[rev-vdW-DF2] SiBrI2(ads) → SiI2(ads) + Br(ads) on Si-terminated NbSi2(10-12): dTS(Br-Si), breaking bond = 2.71 Å, magnitude of the imaginary vibrational wavenumber at the saddle point, slab kept rigid = 68 cm⁻¹, net Bader charge of the adsorbate at the transition state = -0.59 e, zero-point vibrational energy correction to the forward reaction barrier = -0.01 eV